At the PBE0-D3(BJ)//ωB97X-D3(BJ) level, the gas-phase dissociative ionization e⁻ + Mg(NEtMe)2 → Mg(NEtMe)⁺ (rearranged) + NEtMe + 2 e⁻ (remark: not checked against measurements) shows an Eth (thermochemical, 0 K) of 9.48 eV.

At the HSE06 on r2SCAN geometries level, an O atom (bonded to 3 Ga; 2.87 Å from the defect) at interstitial H (charge -1; as H on metal; nearest metals Ga at 1.6 Å, Ga at 2.3 Å, Ga at 2.4 Å, Ga at 2.9 Å and In at 3.2 Å) in amorphous oxide of In and Ga in the atomic ratio 1:5 (remark: such values missed their lab check; a learned potential made the glass; usually not the lowest form at this charge) shows a ¹⁷O quadrupole coupling constant (C_Q) of 6.46 MHz.

At the r2SCAN + T-matrix and Boltzmann transport level, Ta on Zn's site in ZnInGaO4 (R3m) (ordered model, charge +3, no free-carrier scattering, 1e20 defects/cm³) (remark: this method missed its lab check on dopants that give free carriers; the real, disordered material conducts heat much less well) shows a mean phonon-defect scattering rate at 1.5 THz (mass perturbation only) of 3.6 ns⁻¹.

At the r2SCAN+rVV10 level, the etch step (*Si)2(*SiH)SiH + H2O2(g) → (*Si)(*SiH)SiH(OH) + *Si(OH) (H2O2 breaking the Si-Si back bond; biaxially strained by +2%) on dimerized Si(100)-(2×1) with one terminal Si-H bond per dimer atom (1.23 nm² cell) shows a new Si-O bond length in the product, shorter of two of 1.68 Å and a product Si-O bond length, longer of two newly formed bonds of 1.70 Å.

At the PBEsol ΔSCF on r2SCAN+rVV10 geometries level, an O atom (bonded to C, and to Hf of the surface) of intact adsorbed acetylacetone (enol) on surface-hydroxylated m-HfO₂(001) (7.6 OH_br/nm²) (coverage 0.95 per nm²) (remark: not checked against measurements; at best metastable, as a reacted form is lower) shows an O 1s XPS chemical shift from O bound to C in gas-phase acetylacetone (Hacac) of -0.37 eV.

At the PBEsol with a finer k-mesh on r2SCAN+rVV10 geometries level, a metal-ferroelectric-metal stack of (111)-oriented Pca2_1 Hf₀.₅Zr₀.₅O₂ and Rh(111) electrodes at zero bias (6 cation planes thick, ordered alloy, fcc Rh strained to fit the film, abrupt single-domain model, polarization counted from cubic fluorite, with 1/2 O removed and 1/2 N added for each outermost cation at its top interface, polarized toward the top interface) (remark: not checked against measurements; includes any change in the interface's reconstruction) shows an energy change from the stoichiometric interface (relative to O2 and N2 at 0 K, uncorrected) of 2.10 eV per O replaced.

According to PBE0-D3(BJ) on r2SCAN+rVV10 geometries, the reaction Al-O + NH3 → Al-NH2 + H-O of one molecule with one Al-O bond in LaAlO₃ with an amorphous structure (at one 1.81 Å bond picked as typical, with the attacked Al bonded to 4 O, and the leaving O to 2 Al and 2 La at angles of 94°, 97° and 158° to the bond) (remark: a learned potential made the glass; the attacked bond doesn't fully break) has a calculated E_LUMO − E_HOMO at Γ for the TS cell of 5.70 eV.

At the r²SCAN level, Pd solute in hexagonal Zr (P6₃/mmc, No. 194) (remark: this method missed its lab check) shows an equilibrium activation energy for diffusion by the interstitial mechanism, relative to its most stable site of 1.48 eV.

At the HSE06 level, the Ir_Si defect in 4H-SiC (4H polytype, charge 0, spin 1/2, on the hexagonal site of Si, about Cs symmetry, nucleus: Si with 4 C at 1.86 to 1.88 Å, 3.11 Å from the atom with the most spin, mean of 2 alike) (remark: the isotropic part lacks core polarization) shows a ²⁹Si Fermi contact term of -22.0 MHz and an A_dip(²⁹Si) (A∥ = A_iso + 2A_dip) of -1.47 MHz.

According to HSE06, the F_O–Hᵢ complex in α-quartz SiO₂ (net spin 1 μB at charge +1 and 0 μB at charge 0) (remark: one charge is never the lowest (negative U); one vibration describes it poorly; from an extrapolated curve; such values missed their lab check) has a Huang–Rhys factor in charge state +1, starting from the geometry of charge state 0 of 36.

According to r2SCAN on HSE06 geometries, the C_O–La_Zr complex in ZrHfO₄ (Pc, No. 7) (polar orthorhombic phase, Hf and Zr in alternate (001) planes, charge 0, spin 1/2, on the O site with 1 Hf and 2 Zr at a mean 2.11 Å, about C1 symmetry) has a total net spin on carbon atoms of 0.68 electrons, a total net spin on hafnium atoms of 0.01 electrons, a total net spin on lanthanum atoms of 0.02 electrons, a total net spin on oxygen atoms of 0.25 electrons and a total net spin on zirconium atoms of 0.03 electrons.

According to r2SCAN+rVV10, the etch step *PdF + *F → PdF2(g) (the Pd is an adatom, and takes F from the terrace) on Pd(111) with 3.8 F per nm² on its terrace (1.05 nm² cell) (remark: r2SCAN+rVV10's magnetism here may be an artefact; the saddle may be that of another motion) has a change in zero-point energy from initial state to transition state of -0.01 eV.

According to r2SCAN+rVV10//rev-vdW-DF2, surface decomposition of SiIN(CH₃)₂* to SiN(CH₃)₂* + I* on the Si termination of Mo₅Si₃(110) (remark: the same calculation in rev-vdW-DF2 missed its lab check) has an energy barrier for the surface reaction from the adsorbed initial state of 0.20 eV.

At the PBE0-D3(BJ) on r2SCAN+rVV10 geometries level, the reaction Zr-O + NH3 → Zr-NH2 + H-O of one molecule with one Zr-O bond in amorphous ZrSiO4 (at one 2.24 Å bond picked as typical, with the attacked Zr bonded to 6 O, and the leaving O to 1 Si and 2 Zr at angles of 106° and 129° to the bond) (remark: barely checked against measurements; a learned potential made the glass; other bonds change too; probably about 0.2 eV too low, to judge by coupled cluster on molecules; the search is unsure in glasses with a metal; includes the molecule's move from another atom, where it may react more easily; the attacked bond doesn't fully break) shows an activation energy relative to the molecule's lowest-energy state next to the bond of 3.53 eV.

According to HSE06, the Mg_Al defect in AlN (net spin 1 μB at charge 0 and 0 μB at charge -1) has a mass-weighted lattice relaxation ΔQ between the 0 and -1 charge states of 1.14 amu^½ Å and a max. atomic displacement, 0/-1 of 0.13 Å.

According to binary-encounter-Bethe (BEB) theory on G0W0 levels//ωB97X-D3(BJ), gaseous Nb(SiH3)F4 (name: tetrafluoro(silyl)niobium) (remark: not checked against measurements) has a rate coefficient for ionization by electron impact (Maxwell–Boltzmann distribution, k_BT_e = 2 eV) of 1.5e-16 m³/s, a rate coefficient for ionization by electron impact (Maxwell–Boltzmann distribution, k_BT_e = 3 eV) of 1.5e-15 m³/s, a rate coefficient for ionization by electron impact (Maxwell–Boltzmann distribution, k_BT_e = 5 eV) of 1.2e-14 m³/s and a rate coefficient for ionization by electron impact (Maxwell–Boltzmann distribution, k_BT_e = 10 eV) of 7.4e-14 m³/s.

According to TASK on r2SCAN geometries, cubic BN (F-43m) with C on 6.25% of the B sites (5.3×10²¹ cm⁻³) (periodic array of neutral dopants, at the undoped r2SCAN lattice, site symmetry 3m, no spin-orbit coupling) (remark: not checked against measurements) has a supercell magnetic moment per dopant atom of 1 Bohr magnetons, a site-projected magnetic moment of C of 0.48 Bohr magnetons and a magnetization on the sites adjacent to C of 0.09 Bohr magnetons.

At the r2SCAN on HSE06 geometries level, the In_Ga–V_Ga complex in beta-Ga₂O₃ (charge -1, spin 1, on the Ga site with 4 O at a mean 1.84 Å and the Ga site with 6 O at a mean 2.00 Å, about Cs symmetry, nucleus: O with 2 Ga at 1.98 Å, with the most spin) shows a CQ(¹⁷O) of -13.7 MHz and an integrated spin magnetization in the atom's Voronoi volume of 0.886 electrons.

According to r2SCAN-D4//ωB97X-D3(BJ), the gas-phase adduct of MoF₅ with SiH₂Cl₂ preceding the silylation step that forms Mo(SiHCl₂)F₄ and HF (doublet) (remark: not checked against measurements) has an enthalpy change from the free reactants at 298 K of -32.0 kJ mol⁻¹.

At the r2SCAN+rVV10//rev-vdW-DF2 level, the elementary step SiH₃I* → SiH₂I* + H* at the Co/Si-terminated (110) surface of CoSi₂ (remark: not checked against measurements) shows a ΔE of reaction with adsorbates at infinite separation of -0.12 eV.

At the HSE06 on r2SCAN geometries level, an O atom (bonded to 3 In and 1 Zn at 2.02 to 2.25 Å) in amorphous In-Ga-Zn oxide (In:Ga:Zn = 4:1:1) (defect-free, quenched sample 5) (remark: such values missed their lab check; a learned potential made the glass) shows a ¹⁷O quadrupole coupling constant (C_Q) of -1.71 MHz.

At the r2SCAN+rVV10 level, an F atom (bonded to H, and to Si of the surface) of intact adsorbed HF on clean β-Si₃N₄(10-10) surface (coverage 0.76 per nm²) (remark: at best metastable, as a reacted form is lower) shows a F–H bond length of 0.95 Å, a bond length between adsorbate F and surface Si of 1.99 Å and a vertical position with respect to the top non-H surface atom prior to adsorption of 2.1 Å.

At the G0W0@ωB97X-D3(BJ)//ωB97X-D3(BJ) level, gaseous MoH(CO)2 (name: dicarbonylhydridomolybdenum) (remark: not checked against measurements) shows a binding energy of the occupied level numbered 7 from the HOMO, degenerate sets counted once of 15.0 eV, a binding energy of the occupied level numbered 8 from the HOMO, degenerate sets counted once of 15.5 eV, a binding energy of the occupied level numbered 9 from the HOMO, degenerate sets counted once of 17.8 eV, a binding energy of the occupied level numbered 10 from the HOMO, degenerate sets counted once of 18.3 eV and a binding energy of the occupied level numbered 11 from the HOMO, degenerate sets counted once of 33.5 eV.

According to rev-vdW-DF2, an ordered monolayer of the carboxylic acid C5H10O2 (R-COOH → RCOO* + H*, R = butyl, H* on a surface anion) on bare RuO2(110) (2.55 molecules per nm², 1 per cell) (remark: not checked against measurements; r2SCAN+rVV10's magnetism here may be an artefact; without spin, though the layer may be magnetic) has a grafting energy per molecule from the vapour onto the ungrafted surface (favourable when negative) of -3.06 eV and a grafting energy per unit area from the vapour onto the ungrafted surface (negative = favourable) of -7.8 eV/nm².